First-principles data

Crystal & Space group & Case & Functional & Remark & Result \\
\hline
Ba2PbHf3O9 & P4/mmm & -0.75% (110) biaxial strain & DFT-PBE & - & volume 14.5 Å³ per atom \\
C & R-3m & initialized in form 1 of R-3m & optB86b-vdW & - & energy relative to the P63/mmc structure 5.65 meV/atom \\
Pb2CoHgO4 & P4/mmm & - & rVV10 & - & net moment 0.20 μB per atom \\
TiMoS4 & P-6m2 & -0.75% axial strain in the [1-100] direction & GFN1-xTB (tight binding) & doubtful: it relaxed to a cell whose proportions differ from the given one's by over 8% & energy relative to the unstrained cell 0.333 meV/atom; uniaxial stress, positive in tension -0.913 GPa \\
demicheleite-(Br) (BiSBr) & Pnma & -1.5% biaxial strain in the (100) plane & PBE+D3 & - & energy relative to the unstrained cell 2.619 meV/atom; mean in-plane stress, positive in tension -1.034 GPa \\
Si2GeSn & P3m1 & - & GFN1-xTB (tight binding) & - & volume 24.7 Å³ per atom \\
W2Rh3Co3 & Amm2 & - & DFT-PBEsol & - & longest distance from Co to its first shell of neighbours 2.735 Å \\
Ti2CGe MAX phase & P63/mmc & -1.5% axial strain in the [0001] direction & DFT-PBE & doubtful: it includes the strain energy of another functional's geometry & energy relative to the unstrained cell 5.426 meV/atom \\